Relaxed structures from a DFT study of the reaction Si-O + H2S → Si-SH + H-O of one molecule with one Si-O bond in organosilicate glass (SiCOH) with one methyl group to each Si (modelled as Si22C22O33H66)

They can include metastable forms, forms that only their symmetry keeps from distorting, and reference structures, such as a clean host or a free molecule. Many lattices were held, and may come from another functional. Learned potentials proposed many of the starting structures, and made any amorphous part.

A cell of the film with the gas or its products, at a minimum along the reaction's path (22 C, 68 H, 33 O, 1 S and 22 Si atoms), relaxed in r2SCAN+rVV10:
146
Lattice="11.9226 0.101 -0.072 0.0994 11.7058 -0.0318 -0.0716 -0.0326 11.9666" pbc="T T T"
O 4.364 2.072 0.445
O 0.687 1.342 0.546
Si 4.443 0.489 0.727
Si 3.613 3.495 0.688
O 6.105 11.74 0.74
O 10.293 0.325 1.05
H 3.835 9.062 0.998
Si 9.695 10.561 1.037
H 11.526 5.692 1.112
H 4.587 7.474 1.213
H 11.817 9.414 1.321
O 6.634 5.032 1.38
H 5.541 8.939 1.451
Si 11.469 1.293 1.621
H 8.174 2.131 1.562
C 4.55 8.497 1.607
H 8.395 7.537 1.696
H 10.484 8.306 1.664
C 10.834 9.331 1.803
O 10.808 2.753 1.87
O 8.287 10.671 1.856
Si 7.087 11.743 2.064
O 3.787 0.199 2.185
C 11.714 5.428 2.159
H 0.83 4.993 2.308
C 7.616 1.731 2.412
O 9.023 4.575 2.383
C 3.472 3.877 2.482
H 6.786 2.417 2.62
H 3.05 4.877 2.624
Si 7.636 5.392 2.587
Si 10.542 4.119 2.701
C 8.011 7.192 2.66
H 11.604 6.338 2.758
H 4.465 3.881 2.949
H 7.125 7.784 2.892
H 1.678 8.099 2.871
H 10.969 9.503 2.876
H 2.837 3.157 3.008
H 0.967 11.32 3.027
C 0.299 0.532 3.241
H 8.285 1.753 3.28
O 6.158 11.259 3.321
H 8.775 7.404 3.417
Si 4.043 8.495 3.387
H 2.38 6.648 3.601
C 2.376 7.74 3.636
Si 4.548 11.448 3.583
H 0.992 1.27 3.661
H 11.46 0.427 3.929
O 6.874 4.848 3.922
O 3.913 10.021 3.993
O 10.723 3.799 4.289
O 5.202 7.74 4.261
H 4.509 1.97 4.634
H 1.984 8.053 4.609
C 4.138 0.984 4.93
H 7.87 9.251 4.951
H 3.069 1.077 5.152
H 0.262 6.786 5.179
H 10.524 7.451 5.352
Si 7.176 4.999 5.514
O 8.787 4.902 5.707
Si 5.955 7.888 5.699
H 9.051 1.671 5.776
Si 10.084 3.922 5.782
H 4.042 5.387 5.795
C 11.496 7.313 5.841
C 7.172 9.261 5.793
H 6.666 10.231 5.788
H 4.646 0.7 5.858
H 2.483 6.199 5.913
H 6.729 2.663 6.042
O 6.677 6.46 6
H 11.868 8.301 6.13
C 9.706 2.244 6.442
H 5.287 3.629 6.359
C 6.376 3.623 6.434
C 3.284 5.739 6.5
H 10.634 1.676 6.567
H 7.745 9.174 6.725
H 11.756 10.65 6.712
O 11.137 4.656 6.779
O 4.798 8.141 6.834
H 1.581 10.269 6.949
H 2.86 4.877 7.02
Si 11.278 6.195 7.292
H 0.777 0.125 7.44
H 9.223 2.309 7.422
C 0.71 10.747 7.411
H 6.645 3.667 7.494
Si 3.936 7.023 7.649
H 3.271 0.357 7.851
O 9.945 6.65 8.09
H 8.085 0.082 8.319
H 3.916 10.454 8.317
O 0.634 6.079 8.382
O 2.687 7.779 8.375
C 3.832 11.499 8.634
H 4.646 4.308 8.708
H 4.739 0.196 8.816
S 3.985 3.145 8.831
O 4.929 6.432 8.815
O 7.52 6.934 8.96
O 9.13 8.998 9.09
Si 0.412 10.135 9.128
Si 1.363 7.286 9.201
Si 9.065 7.371 9.233
O 0.287 8.513 9.183
H 5.888 9.511 9.16
C 8.244 11.707 9.378
H 0.049 3.732 9.614
O 10.942 10.867 9.603
H 3.165 3.673 9.748
Si 6.099 7.136 9.726
H 8.472 0.969 9.806
H 7.239 11.515 9.767
H 10.968 2.415 9.913
H 6.914 3.666 9.854
Si 9.412 10.384 9.896
C 5.76 8.909 10.064
O 1.627 10.512 10.141
Si 2.807 11.632 10.158
O 1.986 1.384 10.279
C 11.62 3.181 10.349
H 4.742 9.059 10.438
H 6.445 9.291 10.831
C 7.017 3.592 10.94
H 2.68 6.091 10.896
C 1.83 6.782 10.902
C 9.615 6.838 10.912
H 11.021 3.782 11.042
H 9.622 5.746 10.99
O 6.187 6.343 11.137
H 10.622 7.21 11.131
H 6.69 2.59 11.236
H 8.079 3.694 11.194
Si 1.098 2.288 11.303
H 1.008 6.288 11.43
H 2.126 7.667 11.477
O 9.263 10.08 11.488
O 3.689 11.361 11.505
H 8.937 7.23 11.675
Si 6.042 4.885 11.823
O 2.078 3.436 11.935
O 4.441 4.581 11.899

A cell of the film with the gas or its products, at a minimum along the reaction's path (22 C, 68 H, 33 O, 1 S and 22 Si atoms), relaxed in r2SCAN+rVV10:
146
Lattice="11.9226 0.101 -0.072 0.0994 11.7058 -0.0318 -0.0716 -0.0326 11.9666" pbc="T T T"
O 4.228 4.727 0.289
O 6.032 0.355 0.458
Si 4.413 0.585 0.487
O 1.912 3.486 0.608
Si 9.887 10.717 0.607
O 10.226 0.545 0.925
O 4.127 2.108 0.917
O 8.285 10.606 0.919
O 7.14 4.019 1.043
Si 3.452 3.575 1.145
Si 11.452 1.583 1.158
H 7.607 7.139 1.316
H 2.811 8.41 1.274
H 11.924 5.765 1.441
H 3.751 6.917 1.438
H 11.866 9.468 1.398
H 10.383 8.535 1.646
O 3.906 11.284 1.58
Si 7.133 11.513 1.619
C 10.812 9.541 1.687
H 1.344 11.522 1.842
O 10.839 2.906 1.86
H 2.04 6.93 1.851
C 2.961 7.519 1.894
H 8.354 1.857 2.024
H 6.009 6.763 1.983
C 7.085 6.675 2.156
C 0.81 0.719 2.313
Si 7.583 4.916 2.339
H 1.633 1.415 2.502
O 9.197 4.843 2.486
C 11.908 5.488 2.501
C 7.751 1.184 2.635
O 6.205 10.586 2.604
H 10.77 9.879 2.729
Si 10.643 4.195 2.818
H 0.987 5.046 2.844
C 3.498 4.002 2.931
Si 4.634 10.874 2.996
H 6.962 1.777 3.106
H 3.202 5.038 3.113
H 11.68 6.389 3.082
H 7.329 7.246 3.058
H 0.369 0.453 3.28
H 4.521 3.896 3.307
H 8.394 0.781 3.427
H 2.844 3.348 3.519
Si 3.358 8.043 3.623
O 3.938 9.573 3.611
O 6.911 4.239 3.661
H 4.771 1.487 3.84
C 4.385 0.545 4.243
O 4.544 7.102 4.25
H 1.059 8.594 4.262
O 10.71 3.688 4.368
H 3.332 0.703 4.503
C 1.875 8.026 4.725
H 7.137 8.76 4.792
H 1.52 7.002 4.89
H 4.93 0.324 5.167
H 11.176 7.812 5.159
Si 7.06 4.44 5.277
H 9.456 7.573 5.517
O 8.625 4.681 5.642
Si 5.432 7.154 5.616
O 6.266 5.771 5.722
H 2.084 8.471 5.703
C 6.529 8.632 5.691
Si 10.095 4.013 5.84
H 5.916 9.533 5.803
H 6.977 2.061 5.87
H 5.359 2.766 5.881
C 10.429 7.818 5.956
H 0.21 11.299 5.956
C 6.405 2.956 6.141
H 1.961 11.31 6.196
H 9.587 1.637 6.297
H 10.372 8.829 6.37
O 11.039 5.109 6.589
H 7.189 8.565 6.563
C 1.007 11.617 6.637
H 0.89 1.004 6.716
C 9.988 2.484 6.863
H 3.856 4.181 6.853
O 4.4 7.21 6.87
H 2.212 4.84 7.002
H 6.466 3.083 7.227
H 10.962 2.188 7.26
Si 10.832 6.581 7.261
H 3.286 1.401 7.445
C 3.161 4.687 7.53
H 9.325 2.66 7.718
H 4.235 11.627 7.887
H 8.158 11.726 8.036
Si 3.859 6.293 8.094
O 1.231 9.251 8.09
O 0.262 6.829 8.158
C 3.847 0.925 8.255
O 9.611 6.467 8.342
Si 0.782 10.801 8.278
H 4.76 1.504 8.409
H 2.971 4.019 8.378
O 11.151 11.003 8.67
O 9.431 9.034 8.846
O 2.752 7.19 8.864
Si 1.276 7.846 8.914
O 5.088 6.016 9.129
C 8.41 11.68 9.101
O 7.322 7.476 9.168
H 11.777 4.141 9.32
Si 8.938 7.56 9.341
Si 9.797 10.516 9.414
H 8.552 0.99 9.461
O 1.696 11.454 9.456
H 7.516 11.352 9.645
Si 2.816 0.781 9.775
H 1.234 4.988 9.943
H 9.294 4.087 9.976
Si 6.142 6.81 10.078
O 2.192 2.214 10.228
S 6.004 2.973 10.196
C 0.406 4.358 10.284
H 4.949 8.912 10.399
C 0.95 8.189 10.693
H 11.663 5.08 10.817
H 6.3 1.832 10.852
H 0.05 8.782 10.87
O 3.706 0.2 11.016
H 9.161 2.66 11.024
C 9.034 3.748 10.984
O 6.865 5.69 11.013
H 1.801 8.784 11.048
O 10.079 10.358 11.01
C 9.448 7.289 11.094
C 5.311 8.118 11.063
Si 1.107 2.94 11.21
H 10.496 7.552 11.238
H 0.911 7.279 11.299
Si 7.292 4.178 11.407
H 4.516 4.392 11.405
H 9.309 6.256 11.409
H 4.449 7.709 11.596
O 0.008 1.844 11.71
H 9.747 4.169 11.697
H 8.851 7.924 11.756
H 5.988 8.573 11.795

A cell of the film after the reaction (22 C, 68 H, 33 O, 1 S and 22 Si atoms), relaxed in r2SCAN+rVV10:
146
Lattice="11.9226 0.101 -0.072 0.0994 11.7058 -0.0318 -0.0716 -0.0326 11.9666" pbc="T T T"
O 4.226 4.732 0.286
O 6.036 0.353 0.44
Si 4.417 0.587 0.473
O 1.916 3.483 0.614
Si 9.891 10.711 0.599
O 10.233 0.536 0.926
O 4.136 2.11 0.905
O 8.287 10.601 0.899
O 7.134 4.02 1.044
Si 3.458 3.574 1.143
Si 11.461 1.571 1.16
H 7.612 7.135 1.326
H 2.751 8.391 1.283
H 3.755 6.938 1.431
H 11.863 9.453 1.395
H 11.94 5.751 1.472
H 10.376 8.524 1.635
O 3.91 11.287 1.566
Si 7.136 11.509 1.6
C 10.808 9.529 1.679
H 1.344 11.497 1.828
O 10.853 2.89 1.874
H 2.053 6.881 1.872
C 2.949 7.508 1.9
H 8.348 1.859 2.001
H 6.021 6.764 2.009
C 7.098 6.669 2.17
C 0.821 0.697 2.304
Si 7.588 4.908 2.342
H 1.651 1.385 2.488
O 9.203 4.825 2.483
C 11.915 5.47 2.531
C 7.755 1.179 2.616
O 6.208 10.58 2.584
H 10.762 9.864 2.722
Si 10.646 4.176 2.831
C 3.512 3.995 2.93
H 0.99 5.021 2.879
Si 4.64 10.873 2.98
H 6.966 1.766 3.095
H 3.218 5.031 3.116
H 11.686 6.368 3.115
H 7.355 7.235 3.071
H 0.384 0.432 3.274
H 4.537 3.887 3.3
H 8.409 0.78 3.402
H 2.86 3.341 3.518
Si 3.354 8.046 3.622
O 3.939 9.574 3.594
O 6.918 4.23 3.665
H 4.792 1.482 3.827
C 4.4 0.543 4.229
O 4.539 7.107 4.251
H 1.059 8.614 4.268
O 10.697 3.668 4.381
H 3.349 0.708 4.491
C 1.875 8.044 4.73
H 7.127 8.771 4.786
H 1.517 7.022 4.902
H 4.945 0.317 5.151
H 11.167 7.809 5.151
Si 7.059 4.439 5.28
H 9.45 7.551 5.51
Si 5.431 7.156 5.615
O 8.622 4.68 5.653
O 6.265 5.773 5.714
H 2.09 8.493 5.705
C 6.526 8.635 5.69
H 5.911 9.534 5.813
H 6.968 2.061 5.88
H 5.353 2.771 5.883
Si 10.09 4.008 5.853
C 10.421 7.81 5.948
H 0.209 11.304 5.949
C 6.398 2.958 6.146
H 1.96 11.317 6.19
H 9.586 1.634 6.333
H 10.351 8.822 6.358
O 11.039 5.107 6.593
H 7.194 8.565 6.555
C 1.005 11.623 6.631
H 0.887 1.01 6.71
C 9.982 2.49 6.89
H 3.847 4.184 6.853
O 4.403 7.211 6.871
H 2.207 4.854 6.995
H 6.456 3.088 7.232
H 10.955 2.2 7.296
Si 10.832 6.581 7.259
H 3.28 1.425 7.44
C 3.152 4.694 7.527
H 9.314 2.674 7.74
H 4.219 11.641 7.867
H 8.142 11.726 8.045
Si 3.857 6.296 8.095
O 1.232 9.258 8.089
C 3.839 0.938 8.245
O 0.264 6.836 8.15
O 9.614 6.471 8.344
Si 0.779 10.808 8.271
H 4.756 1.509 8.402
H 2.954 4.026 8.373
O 11.146 11.008 8.657
O 9.422 9.04 8.841
O 2.752 7.198 8.862
Si 1.275 7.852 8.911
O 5.082 6.016 9.134
C 8.406 11.684 9.107
O 7.319 7.472 9.16
H 11.781 4.15 9.328
Si 8.934 7.565 9.337
Si 9.795 10.52 9.409
O 1.689 11.466 9.449
H 8.55 0.995 9.461
H 7.518 11.357 9.662
Si 2.813 0.79 9.767
H 9.297 4.083 9.985
H 1.234 4.997 9.962
Si 6.141 6.811 10.076
O 2.192 2.222 10.228
S 6.005 2.977 10.192
C 0.405 4.363 10.295
H 4.955 8.918 10.403
C 0.946 8.194 10.69
H 6.303 1.834 10.843
H 11.659 5.08 10.83
H 0.048 8.789 10.865
O 3.707 0.205 11.002
H 9.164 2.663 11.042
C 9.034 3.75 10.994
O 6.865 5.692 11.013
H 1.799 8.789 11.043
O 10.091 10.36 11.002
C 9.437 7.302 11.092
C 5.319 8.123 11.065
Si 1.109 2.941 11.215
H 10.481 7.577 11.242
H 0.906 7.285 11.298
Si 7.29 4.18 11.409
H 4.511 4.401 11.4
H 9.307 6.27 11.411
H 4.459 7.718 11.604
O 0.011 1.843 11.713
H 9.743 4.178 11.707
H 8.829 7.935 11.748
H 6.003 8.576 11.791

A cell of the film with the gas or its products, at a minimum along the reaction's path (22 C, 68 H, 33 O, 1 S and 22 Si atoms), relaxed in r2SCAN+rVV10:
146
Lattice="11.0894 -0.0019 -0.0105 -0.0254 12.0279 0.3979 -0.02 0.3939 12.4046" pbc="T T T"
H 1.045 1.666 0.279
O 1.294 7.035 0.312
C 0.858 2.736 0.407
O 5.601 4.872 0.472
H 10.922 2.845 0.759
O 6.166 7.385 0.922
H 6.29 1.879 0.984
O 3.578 3.294 1.062
Si 6.36 9.009 1.079
O 3.697 6.568 1.186
Si 5.251 6.147 1.428
H 3.987 9.475 1.488
Si 2.058 3.429 1.615
Si 2.13 6.523 1.618
H 9.281 4.148 1.714
H 8.846 2.432 1.773
H 10.089 7.118 1.775
O 7.769 9.252 1.883
O 1.715 4.989 1.955
C 4.917 9.7 2.023
H 8.564 6.282 2.104
H 4.991 10.787 2.129
H 10.607 12.029 2.095
H 7.641 3.663 2.167
H 0.867 10.895 2.164
C 8.701 3.402 2.264
C 9.327 6.934 2.537
H 0.979 0.385 2.682
H 2.034 8.652 2.84
C 0.287 11.607 2.763
H 7.493 12.063 2.835
O 1.991 2.619 3.023
H 4.841 9.269 3.028
C 1.833 7.603 3.077
Si 8.573 8.514 3.089
C 5.508 5.73 3.204
H 6.154 0.614 3.418
H 9.796 6.397 3.365
H 4.919 4.844 3.471
H 6.553 5.522 3.456
H 0.808 7.54 3.451
O 9.743 9.489 3.616
H 5.18 6.558 3.843
C 7.015 12.001 3.819
H 2.507 7.321 3.894
Si 9.196 3.319 4.037
H 6.681 10.967 3.952
O 10.8 3.205 4.188
Si 10.586 10.753 4.178
O 7.487 8.249 4.283
Si 1.266 2.85 4.468
Si 8.199 0.458 4.766
O 8.469 2.059 4.752
O 8.689 4.65 4.819
H 2.066 5.139 4.844
H 4.366 1.245 4.885
H 3.748 11.629 4.998
O 9.599 11.736 5.011
O 0.616 10.19 5.222
O 1.356 1.44 5.271
C 3.975 0.348 5.377
C 2.118 4.194 5.395
H 3.175 3.936 5.519
H 10.393 7.413 5.494
H 0.203 5.897 5.637
Si 7.347 8.074 5.891
H 6.902 2.92 6.002
H 4.905 7.845 6.043
H 6.074 4.668 6.103
C 10.496 6.492 6.077
H 5.404 9.549 6.085
Si 8.932 5.52 6.171
Si 2.426 0.743 6.288
S 5.688 3.4 6.326
O 7.644 6.523 6.312
H 1.859 7.866 6.311
H 1.695 4.338 6.395
C 5.655 8.541 6.432
H 4.738 11.991 6.43
O 8.477 9.031 6.56
O 7.497 12.137 6.6
Si 0.941 10.087 6.814
H 10.819 6.767 7.086
C 1.98 8.595 7.117
H 3.039 8.861 7.178
O 1.728 11.423 7.297
O 8.953 4.499 7.432
O 2.723 1.759 7.525
H 5.581 8.531 7.525
O 10.65 10.023 7.657
H 3.208 6.187 7.855
Si 9.167 9.479 7.951
O 9.051 1.139 8.08
H 4.647 5.173 8.06
H 1.692 8.11 8.054
Si 7.801 12.139 8.199
H 5.904 1.524 8.374
C 3.93 5.808 8.585
O 8.274 10.638 8.641
C 6.301 0.564 8.722
O 0.416 1.791 8.771
Si 1.997 2.094 8.946
O 9.209 8.213 8.941
H 4.476 6.662 9
H 5.496 11.834 8.99
Si 8.921 4.579 9.064
H 6.858 5.878 9.249
Si 9.982 1.695 9.293
O 2.17 3.679 9.268
H 6.526 4.148 9.352
O 9.955 5.755 9.515
O 9.456 3.182 9.686
C 7.222 4.932 9.666
H 3.179 8.739 9.702
H 6.503 0.648 9.794
Si 3.077 4.862 9.91
Si 9.905 7.279 10.072
C 2.765 1.033 10.245
H 3.85 1.174 10.239
O 0.354 7.779 10.276
H 2.535 12.008 10.418
C 9.867 0.587 10.764
H 7.185 5.011 10.758
O 2.117 5.851 10.782
C 3.022 8.593 10.775
O 4.147 4.168 10.92
H 10.167 11.6 10.907
H 8.84 0.523 11.14
Si 1.677 7.381 11.13
H 3.963 8.255 11.221
H 2.773 9.566 11.213
H 7.291 9.812 11.214
H 2.399 1.251 11.252
H 5.554 10.159 11.267
H 7.872 7.252 11.443
H 10.497 0.952 11.581
C 8.944 7.371 11.625
H 6.744 2.647 11.721
H 0.903 3.621 11.834
C 6.488 10.22 11.835
H 5.354 1.586 12.038
H 6.704 11.283 11.996
H 9.093 8.324 12.142
H 9.252 6.571 12.303
C 5.888 2.478 12.383
Si 4.762 3.933 12.402

A cell of the film with the gas or its products, at a minimum along the reaction's path (22 C, 68 H, 33 O, 1 S and 22 Si atoms), relaxed in r2SCAN+rVV10:
146
Lattice="11.0894 -0.0019 -0.0105 -0.0254 12.0279 0.3979 -0.02 0.3939 12.4046" pbc="T T T"
H 1.176 1.603 0.157
O 1.458 7.053 0.264
C 0.961 2.651 0.378
O 5.85 4.874 0.556
H 6.48 1.901 0.842
O 3.727 3.287 0.794
H 3.869 9.307 0.832
H 11.073 2.694 0.854
O 6.269 7.431 0.907
Si 6.3 9.071 0.964
O 3.843 6.502 1.115
Si 5.403 6.168 1.435
Si 2.26 3.358 1.468
Si 2.277 6.448 1.542
C 4.637 9.687 1.515
H 4.581 10.781 1.506
O 1.864 4.902 1.827
H 10.217 12.043 1.812
H 10.141 7.597 2.048
O 7.482 9.475 2.027
H 9.808 4.059 2.107
H 8.697 6.589 2.213
H 9.131 2.415 2.267
H 4.386 9.348 2.526
H 0.035 1.073 2.552
C 9.214 3.395 2.745
C 9.323 7.328 2.72
H 0.516 11.424 2.725
H 8.202 3.811 2.804
H 1.903 8.522 2.792
C 10.734 12.085 2.778
O 2.385 2.53 2.857
C 1.933 7.456 3.038
C 5.612 5.838 3.233
Si 8.346 8.797 3.228
H 5.761 11.278 3.328
H 5.024 4.954 3.505
H 6.653 5.643 3.512
H 0.972 7.179 3.479
H 9.751 6.84 3.6
O 8.234 0.271 3.724
H 5.264 6.687 3.83
H 2.704 7.309 3.803
O 9.361 9.907 3.826
Si 9.616 11.49 4.109
Si 1.948 2.646 4.413
Si 9.954 3.315 4.429
O 7.308 8.362 4.414
C 5.607 11.326 4.409
S 5.954 2.356 4.501
O 0.325 2.615 4.471
H 4.59 11.681 4.592
Si 6.913 0.455 4.668
H 2.183 5.065 4.713
H 0.75 9.208 4.786
H 5.717 10.309 4.794
H 2.019 10.423 4.894
H 6.994 3.025 5.032
O 10.099 4.854 4.96
O 2.539 1.309 5.141
C 2.555 4.176 5.232
H 3.647 4.211 5.271
O 8.963 2.494 5.418
C 1.351 9.787 5.49
O 10.282 11.611 5.59
H 0.091 7.521 5.834
O 8.264 6.464 6.011
Si 7.457 7.875 5.956
H 1.965 9.089 6.068
H 9.25 2.164 6.288
H 2.183 4.196 6.261
Si 9.667 5.677 6.287
H 5.143 8.563 6.291
H 5.283 6.801 6.419
Si 0.267 10.845 6.543
Si 2.589 0.675 6.634
H 3.82 10.648 6.556
O 7.312 12.168 6.611
H 0.896 6.213 6.696
C -0.021 6.81 6.658
C 5.768 7.747 6.673
O 8.329 8.985 6.757
H 4.915 11.915 7.119
C 3.923 11.483 7.253
O 1.158 11.937 7.342
O 9.389 4.601 7.475
H 10.998 7.378 7.574
O 2.694 1.878 7.731
H 4.186 4.769 7.73
O 10.569 10.001 7.68
H 2.817 5.892 7.798
H 5.791 7.838 7.763
O 9.063 1.25 7.921
Si 9.075 9.53 8.076
Si 7.749 12.261 8.164
H 5.86 1.666 8.296
H 3.859 11.076 8.269
C 3.671 5.501 8.359
H 4.36 6.329 8.543
H 6.958 6.103 8.653
O 8.223 10.78 8.664
C 6.397 0.864 8.816
O 0.294 2.122 8.81
H 6.481 4.402 8.766
Si 8.912 4.7 9.029
Si 1.878 2.021 9.139
Si 9.858 1.831 9.245
C 7.146 5.164 9.184
O 9.172 8.362 9.185
H 3.221 8.533 9.468
H 5.652 12.108 9.459
O 9.173 3.238 9.698
O 9.843 5.828 9.733
H 6.779 1.278 9.754
O 2.328 3.409 9.821
Si 3.165 4.784 9.968
H 1.937 11.673 10.079
C 2.264 0.56 10.203
H 6.862 5.312 10.23
Si 9.937 7.37 10.233
O 0.429 7.764 10.259
H 3.342 0.502 10.4
C 9.77 0.639 10.647
C 3.125 8.518 10.56
O 4.504 4.464 10.829
O 2.206 5.82 10.776
H 10.225 11.717 10.786
H 8.739 0.421 10.942
H 2.919 9.541 10.89
H 4.084 8.206 10.988
H 5.945 9.873 10.963
Si 1.779 7.363 11.069
H 1.748 0.576 11.166
H 7.671 9.857 11.334
H 10.283 1.061 11.518
H 7.031 2.779 11.638
C 6.692 10.165 11.709
H 5.629 1.696 11.795
H 0.879 3.598 11.841
H 6.685 11.26 11.764
H 8.118 7.262 11.872
C 9.188 7.489 11.889
C 6.137 2.561 12.233
Si 5.016 4.015 12.306
H 9.319 8.475 12.343
H 9.675 6.756 12.539

A cell of the film after the reaction (22 C, 68 H, 33 O, 1 S and 22 Si atoms), relaxed in r2SCAN+rVV10:
146
Lattice="11.0894 -0.0019 -0.0105 -0.0254 12.0279 0.3979 -0.02 0.3939 12.4046" pbc="T T T"
H 0.222 2.022 0.117
C 5.546 1.908 0.186
H 10.401 3.516 0.33
H 10.412 6.294 0.271
O 5.244 4.729 0.403
O 3.057 3.283 0.537
H 3.912 9.349 0.476
O 6.135 7.156 0.727
Si 6.303 8.786 0.839
Si 1.634 3.708 1.183
C 4.681 9.605 1.212
H 4.797 10.695 1.219
H 5.697 1.768 1.261
O 1.489 5.326 1.326
Si 2.237 6.772 1.339
Si 5.287 5.967 1.445
H 10.427 0.182 1.577
O 3.787 6.522 1.737
H 8.523 6.45 2.056
O 7.326 9.099 2.072
H 4.317 9.307 2.201
H 9.884 2.371 2.319
H 0.514 8.297 2.262
H 9.467 4.089 2.395
C 1.487 7.908 2.574
O 1.597 3.029 2.655
H 2.146 8.768 2.728
H 0.629 11.269 2.689
H 8.243 2.853 2.766
H 10.053 6.928 2.792
H 0.289 0.842 2.94
C 9.301 3.113 2.865
H 6.989 4.95 2.914
C 8.973 6.892 2.948
C 10.904 11.963 2.916
C 6.009 5.413 3.038
Si 8.28 8.573 3.27
O 9.495 9.633 3.428
H 5.949 10.837 3.408
H 5.35 4.654 3.469
H 1.359 7.41 3.541
H 6.104 6.223 3.768
H 8.772 6.216 3.782
H 2.995 5.314 4.112
Si 9.738 11.119 4.06
O 8.3 11.866 4.196
Si 1.714 3.203 4.266
H 4.711 11.766 4.276
C 5.619 11.167 4.397
S 6.217 2.12 4.565
Si 9.793 3.209 4.632
O 7.385 8.594 4.643
O 2.091 1.717 4.846
O 0.256 3.68 4.81
C 2.933 4.47 4.807
H 3.934 4.049 4.93
H 5.372 10.268 4.965
Si 7.003 12.17 5.125
H 7.182 2.812 5.194
H 2.193 9.867 5.163
O 9.586 1.77 5.353
O 8.854 4.327 5.36
O 10.366 10.903 5.533
H 10.842 6.566 5.632
H 2.612 4.851 5.781
H 1.246 8.534 5.84
C 1.702 9.502 6.072
O 7.704 6.5 6.204
Si 7.414 8.096 6.186
Si 2.278 1.072 6.329
H 9.583 1.67 6.32
H 3.851 11.274 6.284
H 4.712 0.705 6.445
Si 8.884 5.434 6.546
H 4.967 8.043 6.49
C 10.563 6.197 6.626
Si 0.402 10.668 6.666
O 7.357 11.867 6.695
H 2.472 9.337 6.831
H 0.207 5.439 6.928
O 8.648 8.827 6.948
C 5.819 8.478 7.025
C 3.789 12.125 6.962
H 5.663 9.559 7.103
O 1.009 12.112 7.098
H 10.632 7.025 7.333
O 2.278 2.317 7.378
H 3.857 5.886 7.442
H 4.547 4.264 7.541
O 8.457 4.685 7.919
O 8.901 1.219 8.024
H 5.82 8.067 8.041
O 10.762 10.031 7.972
H 3.765 11.732 7.985
C 4.384 5.191 8.103
H 5.365 5.62 8.327
Si 9.287 9.445 8.291
Si 7.731 12.067 8.262
H 5.819 1.416 8.482
O 0.029 2.445 8.706
H 3.342 8.826 8.836
O 8.336 10.654 8.815
C 6.314 0.532 8.899
Si 1.639 2.554 8.854
Si 9.73 1.868 9.299
O 2.026 4.072 9.29
O 9.402 8.282 9.41
H 5.55 11.759 9.392
Si 8.698 4.708 9.524
Si 3.414 4.858 9.63
O 9.977 5.684 9.823
H 6.655 0.796 9.906
O 8.957 3.149 9.947
C 3.159 9.016 9.898
C 2.3 1.302 10.041
H 3.395 1.291 10.004
O 0.763 7.511 10.008
H 2.591 9.948 9.984
H 6.359 4.768 10.237
H 7.052 6.399 10.19
H 1.913 12.33 10.176
Si 10.283 7.217 10.291
C 7.257 5.351 10.443
O 3.04 6.219 10.426
H 4.131 9.159 10.383
H 10.401 11.691 10.486
C 9.971 0.542 10.557
O 4.291 3.92 10.637
Si 2.244 7.612 10.662
H 6.424 9.512 10.793
H 2.007 1.511 11.075
H 10.616 0.867 11.376
H 8.991 12.252 11.388
H 0.49 3.807 11.452
H 7.429 5.309 11.523
H 8.033 9.474 11.506
C 7.008 9.816 11.669
H 7.023 10.911 11.684
H 6.511 2.413 12.122
C 9.859 7.425 12.066
H 5.056 1.399 12.186
H 8.784 7.279 12.222
Si 4.495 3.786 12.251
O 2.11 7.844 12.267
H 10.121 8.422 12.437
C 0.271 3.506 12.484
